DFT results

Q: What does r2SCAN+rVV10 on rev-vdW-DF2 geometries give for an ordered monolayer of the alkene C8H3F5 (Si-H* + R-CH=CH2 → Si-CH2CH2R*, R = pentafluorophenyl) on Si(100)-(2×1), with one H on each dimer atom (3.38 molecules per nm², 2 per cell) (remark: not checked against measurements)?
A: The reaction energy per molecule (from the uncoated surface and the gas, negative if favourable) is -1.88 eV.

Q: What does r2SCAN+rVV10 give for HfCl4 adsorbed on pristine Cu(110) (1.08 nm² surface unit cell)?
A: The change in the cell's dipole moment on adsorption (positive if its positive end points outward) is -0.16 e Å, the change in work function on adsorption is 0.18 eV, the zero-point correction to the adsorption energy is 0.02 eV and the harmonic entropy of adsorption (250 °C, 1 bar) is -182 J/(mol K).

Task: estimate the ωB97M-V//ωB97X-D3(BJ) result for the gas-phase dissociative ionization e⁻ + P(vinyl) → P⁺ + C2H3 + 2 e⁻ (remark: not checked against measurements).
Answer: thermochemical threshold energy at 0 K 14.02 eV

Q: What does ωB97X-D3(BJ) give for gaseous IrCp(CO)(NCMe)⁻ (doublet, in loosely held pieces, anion of: (acetonitrile)(carbonyl)(cyclopentadienyl)iridium)?
A: The zero-point energy is 3.728 eV.

Q: What does DFT (r2SCAN) give for wurtzite GaN co-doped with Mg (25% of cation sites) and Ta (12.5% of cation sites) (σ = 0, single SQS configuration, Ga30Mg12Ta6N48) (remark: not checked against measurements)?
A: The static permittivity perpendicular to c (at fixed strain) is 10.35 and the static permittivity along c (at fixed strain) is 12.03.

Task: estimate the LAK on r2SCAN geometries result for a Ga atom (neighbours O at 1.87, 1.87, 1.88 and 1.96 Å; nearest metal Ga at 2.92 Å; 3.53 Å from the defect) at an O vacancy holding one H (charge 0; as H on metal; the missing O was bonded to 3 Ga; nearest metals Ga at 1.7 Å, Ga at 1.8 Å, Ga at 2.2 Å, Ga at 3.4 Å and Ga at 3.5 Å) in amorphous InGaO_x (In/Ga = 1/5) (remark: not checked against measurements; a learned potential made the glass; it may ionize in a larger cell; the isotropic part lacks core polarization; this form is never the stable one in HSE06).
Answer: isotropic ⁶⁹Ga hyperfine coupling 671 MHz, principal ⁶⁹Ga hyperfine value (smallest in size) 643 MHz, principal ⁶⁹Ga hyperfine value (middle in size) 646 MHz and principal ⁶⁹Ga hyperfine value (largest in size) 725 MHz

Q: What does ωB97M-V/SMD//B3LYP-D4 give for the aqueous cleavage of the In-P bond of In(OH)2(H2O)-PH2 (a cluster model of InP) by water (3 further explicit waters, in pure water, hydrolysis) (remark: this method missed its lab check; rough, as its top isn't a saddle; the metal has fewer neighbors than in many solids, so may react far more easily than its film; the metal may hold too few waters; ωB97M-V's barriers on metals are below measured ones)?
A: The Gibbs energy barrier at 25 °C (largest rise from the reactants or any minimum reached first) is 98.6 kJ/mol and the log10 of the Eyring rate per bond in s⁻¹ (25 °C, in pure water) is -4.5.

Q: What does DFT (r2SCAN) give for Sn solute at the bcc Mo Σ3 (110) twist boundary (taking the place of molybdenum atoms, 2.37 solute atoms per square nanometre)?
A: The shortest Sn-Mo distance is 2.72 Å, the Bader charge of the Sn solute is -0.26 e and the expansion normal to the boundary, relative to the clean one is 0.07 Å.

Task: estimate the hybrid DFT (HSE06) result for interstitial Co in ZrO2 in P42/nmc.
Answer: distance from the Co atom to its nearest neighbour, O (charge +7) 1.72 Å, distance from the Co atom to its nearest neighbour, O (charge +6) 1.77 Å, distance from the Co atom to its nearest neighbour, O (charge +5) 1.83 Å, distance from the Co atom to its nearest neighbour, O (charge +3) 1.88 Å, distance from the Co atom to its nearest neighbour, O (charge +2) 1.99 Å and distance from the Co atom to its nearest neighbour, O (charge +1) 2.06 Å

Q: What does ωB97M-V//PBE0-D3(BJ) give for the gas-phase reaction Sc(dmae)3 → Sc(dmae)2 + dmae (dmae: 2-dimethylaminoethoxo) (remark: not checked against measurements; the functionals disagree widely)?
A: The bond dissociation enthalpy at 298 K is 538.6 kJ/mol, the Gibbs energy of reaction at 298 K and 1 bar is 469 kJ/mol, the Gibbs energy of reaction at 500 K and 1 bar is 422 kJ/mol and the Gibbs energy of reaction at 700 K and 1 bar is 375 kJ/mol.

Q: What does PBE0-D3(BJ)//ωB97X-D3(BJ) give for the gas-phase dissociative ionization e⁻ + PtMe3(OH) → PtMe3⁺ + OH + 2 e⁻ (remark: not checked against measurements)?
A: The thermochemical threshold energy at 0 K is 9.49 eV.

Q: What does ωB97M-V//ωB97X-D3(BJ) give for gaseous MnI(CO)2 (name: dicarbonyliodomanganese) (remark: not checked against measurements; spin-contaminated; probably a little low, as the bonds to iodine come out too short)?
A: The vertical electron affinity is 1.26 eV and the anion vertical detachment energy is 2.21 eV.

Q: What does DFT (r2SCAN) give for Mn on Ti's site at the top of the slip by 1/2[1-10] on (110) in TiN in Fm-3m?
A: The magnetic moment of Mn (on the site nearest the fault plane) is 3.63 μB and the magnetic moment of Mn (far from the fault) is 3.86 μB.

Task: estimate the r2SCAN+rVV10 result for the reaction Zr-O + H2O → Zr-OH + H-O of one molecule with one Zr-O bond in amorphous Zr2Al2O7 network (adsorbate-free starting structure, one typical 2.06 Å bond, first shell of the target Zr: 8 O, of the leaving O: 3 Zr at 111° and 121° to the bond) (remark: a learned potential made the glass).
Answer: Bader charge of the attacked Zr 2.62 e and Bader charge of the leaving O -1.35 e

Task: estimate the CCSD(T) with measured sublimation enthalpies and rev-vdW-DF2's formation energy of the solid result for the reaction 3/2 Al(C2H5)3(g) + 1/2 [RhCl(CO)2]2(g) → RhAl(s) + 1/2 Al(C2H5)Cl2(g) + 2 C2H4(g) + 2 C2H6(g) + 2 CO(g).
Answer: reaction enthalpy at 298 K -2.23 eV

Task: estimate the DFT (r2SCAN) result for a Zn atom (bonded to 4 O; 2.85 Å from the defect) at interstitial H (charge +1; as a hydroxyl; nearest metals Zn at 2.5 Å, Zn at 2.6 Å, In at 2.8 Å, Zn at 2.8 Å and Zn at 2.9 Å) in non-crystalline In–Ga–Zn oxide with [In]:[Ga]:[Zn] = 1:1:2 (remark: not checked against measurements; a learned potential made the glass; without the cell's charged background, about 0.2 eV higher per unit of positive charge; with the core hole its sign may differ).
Answer: initial-state Zn 1s binding-energy shift (relative to its element's mean in the defect-free film) 0.04 eV and initial-state Zn 1s binding-energy shift (relative to the same atom without the defect) 0.07 eV

Q: What does DD-r2SCAN give for a palladium-for-zinc substitution (Pd_Zn) in zincite (OZn) (net magnetization 2 μB (q = 0), 1 μB (q = -1)) (remark: such values missed their lab check)?
A: The vertical photoionization energy (electron release from charge -1) is 1.56 eV and the vertical emission energy if radiative (hole capture at charge -1) is 1.79 eV.

Q: What does r2SCAN+rVV10 give for initially clean Al(111) after adsorption of 1.2 N atoms per nm² (surface unit cell of 0.83 nm²) (remark: a rebuilt layer, which a real surface needn't reach; this method missed its lab check on level shifts)?
A: The work function is 4.05 eV and the change in work function from the unmodified surface is -0.13 eV.

Q: What does transition-state theory with Eckart tunneling on PW6B95-D3(BJ)//ωB97X-D3(BJ) give for the gas-phase reaction HfI4 + SiH3NHSiH3 → Hf(N(SiH3)2)I3 + HI (second reactant: a molecular model of an imide bridge; surface modeled: silicon nitride) (remark: not checked against measurements; another of the model's groups binds in the highest saddle, which may lie too low)?
A: The log10 of the rate constant in cm³ molecule⁻¹ s⁻¹ (100 °C, high-pressure limit) is -22.9, the log10 of the rate constant in cm³ molecule⁻¹ s⁻¹ (200 °C, high-pressure limit) is -21.2, the log10 of the rate constant in cm³ molecule⁻¹ s⁻¹ (300 °C, high-pressure limit) is -20.1 and the log10 of the rate constant in cm³ molecule⁻¹ s⁻¹ (400 °C, high-pressure limit) is -19.3.

Q: What does optB88-vdW//rev-vdW-DF2 give for the (110) surface of CoSi in P213 (outer planes as cut: Si/CoSi/Co/Co at depths of 0.0/0.6/1.2/1.5 Å) (remark: not checked against measurements)?
A: The work function is 5.2 eV.
Experiment gives CoSi (P213) a work function of 4.87 eV (polycrystal).

Task: estimate the r2SCAN+rVV10 result for the reaction O-H* + SiH2(NEt2)2 → O-SiH2(NEt2)* + HNEt2 (SiH2(NEt2)2 = bis(diethylamino)silane) on a-SiO2 (4.1 OH/nm²) (1.45 nm² surface unit cell) (remark: this method missed its lab check on barriers; one patch of a glass that a learned potential made; the reference surface relaxed to a lower form; the slab has a lower form).
Answer: activation barrier (from the adsorbed state) 0.29 eV and transition-state energy (relative to the separated reactants) -0.88 eV

Task: estimate the DFT (r2SCAN) result for a carbon divacancy (V_C–V_C) in 4H-CSi in P63mc, no. 186 (4H, q = 0, C site (4 × Si at 1.89 Å)) (remark: such values missed their lab check; the frozen core may make Si's shifts 10 to 20% too large).
Answer: initial-state Si 2p binding-energy shift from the perfect crystal (one atom 1.1 Å from the defect's centre) -0.57 eV, initial-state Si 2p binding-energy shift from the perfect crystal (mean over 2 atoms 2.4 Å from the defect's centre) -0.43 eV, initial-state Si 2p binding-energy shift from the perfect crystal (one atom 2.5 Å from the defect's centre, the lower in value of 2 sorts there) 0.56 eV, initial-state Si 2p binding-energy shift from the perfect crystal (one atom 2.5 Å from the defect's centre, the higher in value of 2 sorts there) 0.66 eV, initial-state Si 2p binding-energy shift from the perfect crystal (one atom 3.3 Å from the defect's centre, the lower in value of 2 sorts there) -0.45 eV and initial-state Si 2p binding-energy shift from the perfect crystal (one atom 3.3 Å from the defect's centre, the higher in value of 2 sorts there) 0.60 eV

Task: estimate the r2SCAN on r2SCAN+rVV10 geometries result for one He atom in amorphous Si28B6P4O75 (BPSG, 3 B : 2 P : 14 Si) (at the bottleneck of one simulation cell, in a ring of 4 Si, 1 B, 2 P and 7 O atoms, centered 2.03 Å from the nearest atom of the unperturbed glass, shortest contact He–O 2.33 Å) (remark: not checked against measurements; the glass is a bond-switching model).
Answer: barrier to permeation (highest point of the easiest path through the glass, relative to the free gas) 0.39 eV and barrier to diffusion (highest point of the easiest path through the glass, relative to the lowest site) 0.39 eV

Q: What does DFT (r2SCAN) give for a titanium vacancy neighboring a silicon-for-titanium substitution (V_Ti–Si_Ti) in anatase O2Ti in I41/amd, no. 141 (lowest-energy state along the hop path) (remark: a rival form or path lies close; not checked against measurements)?
A: The lowest principal value of the elastic dipole (positive if it expands the crystal) (charge -4, Fermi level at the valence band top) is -11.3 eV, the middle principal value of the elastic dipole (positive if it expands the crystal) (charge -4, Fermi level at the valence band top) is 2.8 eV and the highest principal value of the elastic dipole (positive if it expands the crystal) (charge -4, Fermi level at the valence band top) is 5.4 eV.